DFT results

Crystal & Symmetry & System & Method & Remark & Result & experiment \\
\hline
SrPdF$_{6}$ & Fm-3m, cubic & (001) in-plane biaxial strain of +2% & r2SCAN & - & ΔE vs. the undeformed cell 6.376 meV per atom; average in-plane stress (tensile positive) 2.386 GPa & - \\
BaLa$_{2}$Cu & P4mm, tetragonal & - & r²SCAN+SOC & - & DOS near E$_{F}$ (about ±0.2 eV) 1.266 states/eV per atom; mean Fermi speed 2.890 10⁵ m/s & - \\
GdSnAl3 & I4mm & - & HSE03 & without LO-TO splitting & highest optical phonon frequency at Γ 342 1/cm & - \\
MgCu$_{2}$SiSeTe$_{3}$ & Cm, monoclinic & +2.25% equibiaxial strain in (001), other strain components zero & PBEsol & without LO-TO splitting & highest optical phonon frequency at Γ 347 1/cm & - \\
In$_{2}$Se$_{5}$S & P1, triclinic & uniaxial ε_[001] = +2%, ε$_{⊥}$ = 0 & HSE06+D3(BJ) & - & calculated direct gap E$_{g}$,dir 1.467 eV; ΔE vs. the undeformed cell 1.749 meV per atom; σ (uniaxial, tension positive) 1.004 GPa & - \\
Ti5W4 & P-3m1 & - & HSE06 & - & calculated band-gap energy 0.00 eV & - \\
Ti2AgB2 & Cmmm & - & AM05 & - & DOS near E$_{F}$ (about ±0.2 eV) 0.511 states/eV per atom & - \\
Y$_{2}$Se$_{2}$Te & Immm, orthorhombic & in the unit cell of Sc$_{2}$Se$_{2}$Te & HSE06 & - & calculated direct gap E$_{g}$,dir 2.051 eV & - \\
layered perovskite strontium orthotitanate & - & - & r2SCAN & - & total (electronic + ionic) dielectric constant 59.2 & static permittivity = 37 (ceramic, microwave frequency) \\
Al$_{4}$P$_{3}$As & Amm2, orthorhombic & (010) in-plane biaxial strain of -4.5% & PET-OMat-S (machine-learned potential) & - & atomic volume 20.3 A^3/atom & - \\
MgYPd$_{4}$ & F-43m, cubic & - & r2SCAN & - & ν (Hill average) 0.340; v$_{L}$ (polycrystal) 4.791 km/s; S-wave velocity of the polycrystalline material 2.361 km/s; θ$_{D}$ from elastic constants 302.7 K & - \\
Zn$_{2}$Sb$_{2}$O$_{7}$ & C2/m, monoclinic & - & HSE06 & without LO-TO splitting & highest optical phonon frequency at Γ 932 1/cm & - \\